Calculated properties

crystal  space group  system  functional  closest silver–arsenic distance, charge state 0 [Å]  off-centre displacement of the Ag atom at charge 0 [Å]  closest silver–arsenic distance, charge state -1 [Å]  off-centre displacement of the Ag atom at charge -1 [Å]  closest silver–arsenic distance, charge state -2 [Å]  off-centre displacement of the Ag atom at charge -2 [Å]
Al₄Sb₃As  P-43m  Ag dopant on an Al site, chemically ordered alloy  DD-RSH-CAM  2.55  0.16  2.56  0.13  2.57  0.10